Task: estimate the r2SCAN ΔSCF on r2SCAN+rVV10 geometries result for a C atom (in a molecule with no bond to the surface; bonded to H and 2 C; one of 4 alike) of intact adsorbed benzotriazole on (101)-oriented α-cristobalite SiO2 with a single-silanol surface concentration of 4.9 × 10¹⁴ cm⁻² (areal coverage of 0.61 per square nanometer) (remark: not checked against measurements).
Answer: core-level C 1s binding-energy shift (relative to C bonded to H and 2 C in gaseous benzotriazole, 1.38 and 1.41 Å from its heavy neighbours) -0.04 eV, initial-state part of the C 1s shift (relative to C bonded to H and 2 C in gaseous benzotriazole, 1.38 and 1.41 Å from its heavy neighbours) 0.53 eV and final-state (screening) part of the C 1s shift (relative to C bonded to H and 2 C in gaseous benzotriazole, 1.38 and 1.41 Å from its heavy neighbours) -0.57 eV

Q: What does PBEsol ΔSCF on r2SCAN+rVV10 geometries give for a C atom (in C10H24MoN3; bonded to 3 H and C; 2.3 Å above the adsorbate-free surface's top heavy atom; one of 3 alike) of the adsorbed product of the step O-H* + Mo(NtBu)2(NMe2)2 → O-Mo(NtBu)2(NMe2)* + HNMe2 on hydroxylated monoclinic HfO2(-111) surface (2.3 terminal OH/nm², 2.3 bridging OH/nm²) (areal coverage of 0.76 per square nanometer) (remark: not checked against measurements; the product may have lower forms)?
A: The core-level C 1s binding-energy shift (relative to C bonded to 3 H and C in gaseous Mo(NtBu)2(NMe2)2) is -0.49 eV.

Task: estimate the r2SCAN ΔSCF on r2SCAN+rVV10 geometries result for a C atom (bonded to H, 2 C and Hf; one of 10 alike) of intact adsorbed HfCp2Cl2 on bare Mo(110) (coverage 0.89 per nm²) (remark: not checked against measurements; at best metastable, as a reacted form is lower; a charge-transfer final state, so the main line may lie higher).
Answer: core-level C 1s binding-energy shift (relative to C bonded to H, 2 C and Hf in gaseous HfCp2Cl2, after adding the adsorbate-free surface's work function) -0.76 eV and final-state (screening) part of the C 1s shift (relative to C bonded to H, 2 C and Hf in gaseous HfCp2Cl2, after adding the adsorbate-free surface's work function) -2.05 eV

Task: estimate the r2SCAN ΔSCF on r2SCAN+rVV10 geometries result for a C atom (in C2H6ClSi; bonded to 3 H and Si) of reacted SiMe2Cl2 (split into C2H6ClSi (on Ru) and Cl (on Ru)) on bare Ru(0001) slab (areal coverage of 0.99 per square nanometer) (remark: not checked against measurements; other products may be lower).
Answer: core-level C 1s binding-energy shift (relative to C bonded to 3 H and Si in gaseous SiMe2Cl2, after adding the adsorbate-free surface's work function) -1.70 eV, initial-state part of the C 1s shift (relative to C bonded to 3 H and Si in gaseous SiMe2Cl2, after adding the adsorbate-free surface's work function) 0.37 eV and final-state (screening) part of the C 1s shift (relative to C bonded to 3 H and Si in gaseous SiMe2Cl2, after adding the adsorbate-free surface's work function) -2.07 eV

Task: estimate the r2SCAN ΔSCF on r2SCAN+rVV10 geometries result for a C atom (in C9H24HfN3; bonded to 2 H, N and C; one of 3 alike) of the adsorbed product of the step N-H* + Hf(NEtMe)4 → N-Hf(NEtMe)3* + HNEtMe on Si(100)-2×1 surface saturated with H–Si–Si–NH2 dimers, all oriented the same way within a row (areal coverage of 0.85 per square nanometer) (remark: not checked against measurements; the product may have lower forms).
Answer: core-level C 1s binding-energy shift (relative to C bonded to 2 H, N and C in gaseous Hf(NEtMe)4) -1.32 eV, initial-state part of the C 1s shift (relative to C bonded to 2 H, N and C in gaseous Hf(NEtMe)4) -0.11 eV and final-state (screening) part of the C 1s shift (relative to C bonded to 2 H, N and C in gaseous Hf(NEtMe)4) -1.21 eV

Q: What does HSE06 ΔSCF on r2SCAN+rVV10 geometries give for a C atom (in CH4Al; bonded to 3 H and Al) of reacted AlMe (turned into CH4Al (with H from the slab, on O)) on hydroxylated alpha-phase Al2O3 (0001) with 15.3 × 10¹⁴ bridging OH groups per cm² (areal coverage of 0.73 per square nanometer) (remark: not checked against measurements; other products may be lower)?
A: The core-level C 1s binding-energy shift (relative to C bonded to 3 H and Al in gaseous AlMe) is -1.64 eV.

Q: What does PBEsol ΔSCF on r2SCAN geometries give for a pair made of an arsenic-on-silicon substitution and a boron-on-carbon substitution (AsSi–BC) in 4H-SiC (4H polytype, charge 0, on the C site with 4 Si at 1.89 Å and the Si site with 4 C at 1.89 to 1.90 Å, atom: C with 3 Si at 1.88 to 1.90 Å and 1 As at 1.94 Å, 1.9 Å from the defect) (remark: such values missed their lab check)?
A: The core-level C 1s binding-energy shift (relative to the same site in the perfect crystal) is 0.48 eV and the core-level C 1s binding-energy shift (relative to the mean over C's sites in the perfect crystal) is 0.51 eV.

Q: What does RPBE ΔSCF on r2SCAN+rVV10 geometries give for a C atom (in CH3Si; bonded to 3 H and Si) of reacted SiMeCl3 (split into CH3Si (on Al and Ru) and 3 × Cl (on Al and Ru)) on bare RuAl(110) (coverage 1.00 per nm²) (remark: not checked against measurements; other products may be lower)?
A: The core-level C 1s binding-energy shift (relative to C bonded to 3 H and Si in gaseous SiMeCl3, after adding the adsorbate-free surface's work function) is -1.91 eV.